Calculated properties

WMo2VS8 [Imm2, No. 44], -1.2% (010) biaxial strain by r²SCAN+D3(BJ) => cell volume per atom 17.3 Å³/atom
SrLaZnTaO6 [F-43m, No. 216] by PBEsol+U => cell volume per atom 12.7 Å³/atom